First-principles data

According to rev-vdW-DF2, Ni5Ge (Cmmm, orthorhombic) (remark: doubtful: it includes the strain energy of another functional's geometry) has a formation energy from the elements of -0.17 eV per atom.